DFT results

Calculations on FNPa in R-3m with r2SCAN shifted to the HSE06 gap yield a theoretical absorption onset relative to the band gap of 0.00 eV, a threshold energy for direct absorption of 10 per micrometer of 0.66 eV, a coefficient of direct absorption for 589 nm light of 15 per μm and an ideal solar cell efficiency for a 0.5 μm thick absorber with direct absorption only of 21.4 %. With r2SCAN+U shifted to the HSE06 gap, we obtain for BaMoO₈P₂ in C2/m a theoretical absorption onset relative to the band gap of 1.43 eV, a threshold energy for direct absorption of 10 per micrometer of 3.82 eV, a coefficient of direct absorption for 589 nm light of 0.57 per μm and an ideal solar cell efficiency for a 0.5 μm thick absorber with direct absorption only of 6.1 %. Calculations on Ba₃Ga₂InO₈ in C2/m with r2SCAN shifted to the HSE06 gap yield a theoretical absorption onset relative to the band gap of 0.26 eV, a threshold energy for direct absorption of 10 per micrometer of 2.90 eV, a coefficient of direct absorption for 589 nm light of 0.00 per μm and an ideal solar cell efficiency for a 0.5 μm thick absorber with direct absorption only of 7.9 %. Calculations on Cl₆CuFe₂ in Cc with r2SCAN+U+rVV10 shifted to the HSE06 gap yield a theoretical absorption onset relative to the band gap of 0.01 eV, a threshold energy for direct absorption of 10 per micrometer of 1.36 eV, a coefficient of direct absorption for 589 nm light of 2.5 per μm and an ideal solar cell efficiency for a 0.5 μm thick absorber with direct absorption only of 25.9 %. With r2SCAN+rVV10 shifted to the HSE06 gap, we obtain for Al₂Ba₂CaSb₄ in C2/m a theoretical absorption onset relative to the band gap of 0.22 eV, a threshold energy for direct absorption of 10 per micrometer of 1.66 eV, a coefficient of direct absorption for 589 nm light of 19 per μm and an ideal solar cell efficiency for a 0.5 μm thick absorber with direct absorption only of 5.4 %. Calculations on Rb2Li2RhO4 in C2/m with r2SCAN shifted to the HSE06 gap yield a theoretical absorption onset relative to the band gap of 0.06 eV, a threshold energy for direct absorption of 10 per micrometer of 1.68 eV, a coefficient of direct absorption for 589 nm light of 26 per μm and an ideal solar cell efficiency for a 0.5 μm thick absorber with direct absorption only of 25.4 %. Calculations on AmCrO₆RaSr in C2/c with r2SCAN+U shifted to the HSE06 gap yield a theoretical absorption onset relative to the band gap of 0.65 eV, a threshold energy for direct absorption of 10 per micrometer of 2.93 eV, a coefficient of direct absorption for 589 nm light of 0.00 per μm and an ideal solar cell efficiency for a 0.5 μm thick absorber with direct absorption only of 8.3 %. With r2SCAN shifted to the HSE06 gap, we obtain for KO₆Rb₃Rh₂ in C2/m a theoretical absorption onset relative to the band gap of 0.04 eV, a threshold energy for direct absorption of 10 per micrometer of 2.14 eV, a coefficient of direct absorption for 589 nm light of 0.00 per μm and an ideal solar cell efficiency for a 0.5 μm thick absorber with direct absorption only of 7.5 %.